DFT results

Formula; Symmetry; System; Functional; Remark; Result; expt.
D019 WIr3; P63/mmc; (20-21) surface; r²SCAN; -; surface energy per unit area 3.2 J m-2; -
coesite (SiO2); C2/c, No. 15; -; r²SCAN; -; "modulus of rigidity 62 GPa; Young's modulus 156 GPa"; shear modulus = 61.6 GPa (coesite, 298 K, Voigt-Reuss-Hill average), Young's modulus = 157.06 GPa (coesite, 298 K, isotropic aggregate average from single-crystal elastic constants)
Rh6 Ta1 Tl5; Cmmm, No. 65; -; r²SCAN; -; "modulus of rigidity 30 GPa; Young's modulus 84 GPa"; -
Mg4 S1 Se3; P-6m2, No. 187; -; the study of doping limits (r2SCAN+rVV10, against HSE06's band edges); -; "p-type Fermi-level pinning energy above the valence-band maximum -0.28 eV; n-type doping limit below the conduction band minimum 0.58 eV"; -
Li4 O5 W1(10-1) slab; P-1, No. 2; -; r²SCAN; -; surface energy per unit area 0.7 J m-2; -
Cr2 Mg3 O8; Cmce, No. 64; -; r2SCAN+U; -; formation energy -2.4 eV/atom; -
Sc2GeSe; R-3m; (10-17) surface; r²SCAN; -; surface energy per unit area 0.9 J m-2; -
F2 Mg1; P2/m, No. 10; -; r2SCAN+rVV10; -; "volumetric mass density 3.09 g/cm^3; decomposition energy ΔEd (compound minus competing phases) 106 meV/atom; cohesive energy per atom 4.96 eV/atom"; F2 Mg1 (P42/mnm): density = 3.18 g/cm³ (Irtran 1), cohesive energy = 352 kcal/mol
C1 Ti3(10-12) slab; P-3m1, No. 164; -; r²SCAN; -; E_vac − EF 4.0 eV; -
KBeAs; P63/mmc; -; HSE06; -; computed band gap 1.7 eV; -
AlTi2TaN4; P63/mmc; (10-12) surface; PBEsol; -; E_vac − EF 3.7 eV; -
Ag16 Cd7 Mo1 Se24 Si8 Te8; Cm, No. 8; -; r2SCAN+rVV10; -; "highest magnetic moment on any atom 2.52 μB; μ0M 0.00 T; E(lowest non-FM order) − E(FM) -1 meV per magnetic atom"; -
Ag3 C1 Ti2; P-3m1, No. 164; -; r²SCAN; -; "volumetric mass density 7.80 g/cm^3; cohesive energy per atom 4.63 eV/atom; N(EF) 0.498 per eV per atom"; -
F2 Pb1 Pd1 Te2; R-3m, No. 166; -; r²SCAN; -; "volumetric mass density 7.16 g/cm^3; decomposition energy ΔEd (compound minus competing phases) 104 meV/atom; cohesive energy per atom 3.53 eV/atom"; -
S5 Se3 Sn4; R3m, No. 160; Ag interstitial defect (Ag_i); r²SCAN; may include the filling of a band; E_bind (single Ag interstitial) 0.09 eV; -
Cu1 Ge8 Ir7; Pm, No. 6; -; r²SCAN; -; formation energy -0.3 eV/atom; -
Mg4 Ni3 O9 Zn2; Fm-3m, No. 225; -; HSE06; -; "computed Eg (direct) 4.44 eV; volumetric mass density 5.43 g/cm^3; decomposition energy ΔEd (compound minus competing phases) 35 meV/atom"; -
As1 P1 Pd1; Pbcn, No. 60; -; r²SCAN; -; cell volume per atom 18 Å³/atom; -
K2 Pd1 Te2; Immm, No. 71; -; r2SCAN+rVV10; -; cell volume per atom 32 Å³/atom; -
Ba20 Bi3 O28 Sc8; P4/mmm, No. 123; -; r²SCAN; -; K0 71 GPa; -
C8 Nb3 Sc6; P-31m, No. 162; -; r²SCAN; -; "volumetric mass density 4.91 g/cm^3; decomposition energy ΔEd (compound minus competing phases) 29 meV/atom; cohesive energy per atom 6.83 eV/atom; N(EF) 0.19 per eV per atom"; -
Al1 C2 Hf1 Ti2; P6_3/mmc, No. 194; -; r²SCAN; -; formation energy -0.9 eV/atom; -
Cs2GeSb2; Ibam; -; r²SCAN; -; "modulus of rigidity 5 GPa; Young's modulus 14 GPa"; -
Ag5Bi4Se4S5; I4/mmm; (001) surface; r2SCAN+rVV10; -; E_vac − EF 4.7 eV; -